First-principles data

r²SCAN run on tetragonal Ni₃Si (space group I4/mmm) finished: resistivity–mean free path product along the worst axis = 10.8 ×10⁻¹⁶ Ω m², transport spin polarisation = 41 %
r²SCAN run on tetragonal AgCu₄Sb₃Sr₂ (space group P4̄m2) finished: resistivity–mean free path product along the worst axis = 52.9 ×10⁻¹⁶ Ω m²